Simulation summary

Crystal, Space group, Case, Method, Density of states N(E) averaged over approximately EF ± 0.2 eV [states/eV per atom], Mean Fermi speed [10⁵ m/s]
orthorhombic LuGe, "Cmcm, no. 63", fixed YGe cell, r2SCAN+SOC, 0.435, 5.340